DFT results

## Mo2WSe6 [Cm, No. 8], two-dimensional crystal, 1 layer
PBE+D3(BJ) results
E_vac − E_CBM: 3.65 eV

## Y3LaO6 [P3m1, No. 156], point defect V_Y[0] (site 2 of 3), 30-atom cell, from the pure elements
r2SCAN+rVV10 results
ΔE_f: 14.32 eV